DFT results

Formula, Case, Method, Remark, Result
Ru(acac)2* + H* → Ru(acac)* + Hacac* on Ru(10-11), "Hacac: acetylacetone (enol), acac: acetylacetonate", harmonic transition-state theory on rev-vdW-DF2, "this method missed its lab check on barriers; only an estimate, as no saddle converged", base-10 logarithm of the per-site forward rate constant in s⁻¹ at 200 °C and unit coverages -5.7; base-10 logarithm of the per-site forward rate constant in s⁻¹ at 300 °C and unit coverages -2.1; base-10 logarithm of the per-site forward rate constant in s⁻¹ at 400 °C and unit coverages 0.4
CCHCHC(O)CHC* + O* → CCHC(O)CHCC* + OH* on Mo(110), -, harmonic transition-state theory on r²SCAN+rVV10//rev-vdW-DF2, the same calculation in rev-vdW-DF2 missed its lab check on barriers, base-10 logarithm of the per-site forward rate constant in s⁻¹ at 200 °C and unit coverages -7.3; base-10 logarithm of the per-site forward rate constant in s⁻¹ at 300 °C and unit coverages -3.7; base-10 logarithm of the per-site forward rate constant in s⁻¹ at 400 °C and unit coverages -1.2; base-10 logarithm of the per-site reverse rate constant in s⁻¹ at 300 °C and unit coverages 4.7